According to r²SCAN ΔSCF on r²SCAN+rVV10 geometries, a surface O atom (bonded to H and Si, and to Al of the adsorbate; donating an H bond to O; 0.1 Å above the adsorbate-free surface's top heavy atom) beside intact adsorbed AlEt3 on hydroxylated α-quartz SiO2(0001) (9.7 geminal OH/nm²) (θ = 0.70 nm⁻²) (remark: its lab check passed, but had no case like this) has a core-level O 1s binding energy (from the vacuum level of the adsorbate-free surface, calibrated to one measured line) of 539.03 eV, a core-level O 1s binding-energy shift (relative to the substrate's own line) of 1.02 eV, an initial-state part of the O 1s shift (relative to the substrate's own line) of 0.89 eV and a final-state (screening) part of the O 1s shift (relative to the substrate's own line) of 0.13 eV.